Computed values

Calculations on the etch step (*O)3SiBr + HF(g) + H2O(g) → (*O)2SiBrF + *OH + H2O(g) (HF breaking the Si-O back bond, with H2O as the proton's relay) on α-cristobalite SiO2(101) with 4.9 single silanols per nm² (1.63 nm² cell) with transition-state theory on rev-vdW-DF2//r2SCAN+rVV10 (remark: r2SCAN+rVV10 missed its lab check on barriers; the products lie above the transition state) yield a log10 of the rate constant in s⁻¹ for passage from the adsorbed state through the TS at 25 °C of -11.6, a log10 of the rate constant in s⁻¹ for passage from the adsorbed state through the TS at 250 °C of -1.4 and a log10 of the rate constant in s⁻¹ for passage from the adsorbed state through the TS at 600 °C of 4.0.
With transition-state theory on rev-vdW-DF2//r2SCAN+rVV10, we obtain for the reaction SiH4(g) → SiH3* + H* (dissociative adsorption) at neighbouring atoms of two dimers in one row (bare Ge and bare Ge) on bare silicon (001) wafer surface, 2×1 reconstructed (2.36 nm² surface cell) (remark: r2SCAN+rVV10 missed its lab check on barriers; a state with two lone dangling bonds may have a lower, spin-polarized form) a common logarithm of the rate constant in s⁻¹ for the adsorbed reactant to cross the barrier at 800 °C of 9.5.